First-principles data

## AgHg2AlSe4 (I-42m)
r2SCAN+rVV10 results
volumetric mass density: 6.66 g/cm3
formation energy with respect to competing phases: 17 meV per atom
atomisation energy per atom: 2.87 eV per atom

## CuMg2V2O8 (copper magnesium vanadium oxide) (P2_1/c, No. 14)
r2SCAN+rVV10 results
volumetric mass density: 4.00 g/cm3
formation energy with respect to competing phases: 4 meV per atom
atomisation energy per atom: 5.61 eV per atom

## arsenic(V) sulfide (Fdd2, No. 43)
r2SCAN+rVV10 results
volumetric mass density: 2.67 g/cm3
formation energy with respect to competing phases: 65 meV per atom
atomisation energy per atom: 3.13 eV per atom

## half-Heusler NiMnSb
r2SCAN results
volumetric mass density: 7.64 g/cm3
formation energy with respect to competing phases: -119 meV per atom
atomisation energy per atom: 3.84 eV per atom
N(EF): 0.29 per eV per atom
measured: density 7530 kg/m³ (C1_b half-Heusler)

## ThSe (Fm-3m)
PBEsol results
volumetric mass density: 10.20 g/cm3
formation energy with respect to competing phases: -92 meV per atom
N(EF): 0.74 per eV per atom
measured: density 10.18 g/cm³ (NaCl type, X-ray density, X-ray diffraction)

## GaSiO3 (P1, No. 1), non-spin-polarized
r2SCAN results
volumetric mass density: 3.25 g/cm3
atomisation energy per atom: 5.61 eV per atom

## chromium niobate (I4_1md, No. 109)
r2SCAN+U results
volumetric mass density: 5.30 g/cm3
formation energy with respect to competing phases: 8 meV per atom

## Ti6AuGa5 intermetallic (Immm, No. 71)
r2SCAN results
volumetric mass density: 7.33 g/cm3
formation energy with respect to competing phases: -4 meV per atom
atomisation energy per atom: 4.33 eV per atom
N(EF): 0.45 per eV per atom

## Rh2LaB2C (I4/mmm, No. 139)
r2SCAN results
volumetric mass density: 8.08 g/cm3
formation energy with respect to competing phases: -19 meV per atom
atomisation energy per atom: 6.47 eV per atom
N(EF): 0.33 per eV per atom

## stannite ZnCu2SiTe4 (I-42m, No. 121)
r2SCAN results
volumetric mass density: 5.71 g/cm3
formation energy with respect to competing phases: 12 meV per atom
atomisation energy per atom: 3.11 eV per atom
measured: density 5.77 g/cm³ (stannite, 300 K, X-ray)

## rock-salt zirconium monoboride (Fm-3m, No. 225)
r2SCAN results
volumetric mass density: 5.72 g/cm3
atomisation energy per atom: 6.38 eV per atom
N(EF): 0.552 per eV per atom
measured: density 6.5 g/cm³ (NaCl type)

## Ca2NiIrO6 (P21/c)
r2SCAN results
volumetric mass density: 6.31 g/cm3
formation energy with respect to competing phases: -7 meV per atom
atomisation energy per atom: 5.25 eV per atom

## MnFe4Ga intermetallic (P-3m1, No. 164)
r2SCAN results
volumetric mass density: 7.86 g/cm3
formation energy with respect to competing phases: 42 meV per atom
atomisation energy per atom: 4.18 eV per atom
N(EF): 0.62 per eV per atom

## CdVO3 (cadmium vanadium oxide) (Pnma, No. 62)
r2SCAN results
volumetric mass density: 5.23 g/cm3
formation energy with respect to competing phases: -2 meV per atom
atomisation energy per atom: 4.98 eV per atom

## NiMgAs2O6 (P1, No. 1)
r2SCAN+U results
volumetric mass density: 4.49 g/cm3
formation energy with respect to competing phases: 46 meV per atom

## HfMnNi4 intermetallic (F-43m, No. 216)
r2SCAN results
volumetric mass density: 10.27 g/cm3
formation energy with respect to competing phases: 25 meV per atom
atomisation energy per atom: 5.11 eV per atom
N(EF): 0.81 per eV per atom

## RbAsO2 (Pbcm)
r2SCAN+rVV10 results
volumetric mass density: 4.20 g/cm3
formation energy with respect to competing phases: -37 meV per atom
atomisation energy per atom: 4.08 eV per atom

## Sr4Hf3O10 (I4/mmm)
r2SCAN results
volumetric mass density: 7.05 g/cm3
formation energy with respect to competing phases: 30 meV per atom
atomisation energy per atom: 6.76 eV per atom

## V2OF5 (P1)
r2SCAN+U results
volumetric mass density: 3.53 g/cm3
formation energy with respect to competing phases: 2 meV per atom

## Sc5Ru4Pb intermetallic (R-3m, No. 166)
r2SCAN results
volumetric mass density: 7.89 g/cm3
formation energy with respect to competing phases: 17 meV per atom
atomisation energy per atom: 5.37 eV per atom
N(EF): 0.64 per eV per atom

## SiSeS (P2_1/c, No. 14)
r2SCAN+rVV10 results
volumetric mass density: 3.08 g/cm3
formation energy with respect to competing phases: 5 meV per atom
atomisation energy per atom: 4.15 eV per atom
measured: SiSeS (phase not stated): density 2.67 g/cm³ (orthorhombic, shock-synthesised, X-ray density)

## SnV2C MAX phase
r2SCAN results
volumetric mass density: 7.14 g/cm3
formation energy with respect to competing phases: 44 meV per atom
atomisation energy per atom: 5.44 eV per atom
N(EF): 0.56 per eV per atom

## RbCu2Br3 (rubidium copper bromide) (Cmcm, No. 63)
r2SCAN+rVV10 results
volumetric mass density: 4.62 g/cm3
formation energy with respect to competing phases: 5 meV per atom
atomisation energy per atom: 3.15 eV per atom

## YFeW2O8 (P-1)
r2SCAN+U results
volumetric mass density: 7.51 g/cm3
formation energy with respect to competing phases: 5 meV per atom

## BaSeF (Cmce, No. 64)
r2SCAN+rVV10 results
volumetric mass density: 5.17 g/cm3
formation energy with respect to competing phases: 26 meV per atom
atomisation energy per atom: 4.84 eV per atom

## NaCuS2 (Pnnm)
r2SCAN+rVV10 results
volumetric mass density: 3.27 g/cm3
formation energy with respect to competing phases: 39 meV per atom
atomisation energy per atom: 3.48 eV per atom

## Cs4SiS4 (P4_2/nmc, No. 137)
r2SCAN results
volumetric mass density: 3.52 g/cm3
formation energy with respect to competing phases: 17 meV per atom
atomisation energy per atom: 3.50 eV per atom

## lithium calcium phosphate (Cmcm, No. 63)
r2SCAN results
volumetric mass density: 2.88 g/cm3
atomisation energy per atom: 5.51 eV per atom

## Pt3PbSnSe2 (platinum lead tin selenide) (R-3m, No. 166), non-spin-polarized
r2SCAN+rVV10 results
volumetric mass density: 11.68 g/cm3
atomisation energy per atom: 4.66 eV per atom
N(EF): 0.137 per eV per atom

## B20 NiSi (P213)
r2SCAN results
volumetric mass density: 6.48 g/cm3
formation energy with respect to competing phases: 108 meV per atom
atomisation energy per atom: 5.03 eV per atom
N(EF): 0.30 per eV per atom
measured: NiSi (Pnma): density 5.927 g/cm³ (X-ray)

## Tm5Co2Ag (I4/mcm)
r2SCAN results
volumetric mass density: 10.04 g/cm3
formation energy with respect to competing phases: 27 meV per atom
N(EF): 0.68 per eV per atom

## CaZn2O3 (Imm2)
r2SCAN+rVV10 results
volumetric mass density: 4.59 g/cm3
formation energy with respect to competing phases: 104 meV per atom
atomisation energy per atom: 4.45 eV per atom